Computed values

formula	space group	functional	mean distance from the Zn site to its 14 nearest neighbours [Å]
Sc8Au6ZnIn	C2/m	DFT (r2SCAN)	3.094